Simulation summary

Formula, Case, Theory, Remark, q_ads (Bader) [e], ΔΦ upon adsorption (1 adsorbate per 1.59 nm²) [eV], Maximum harmonic vibrational wavenumber of the adsorbate [cm⁻¹]
Ru(cyclo[CH2CHCHCHCHCH])(PhEt) adsorbed on Ru(10-11), PhEt: ethylbenzene, rev-vdW-DF2, "an adsorbate's ring lies on the surface, and has nearly left its metal", -0.64, -1.14, 3058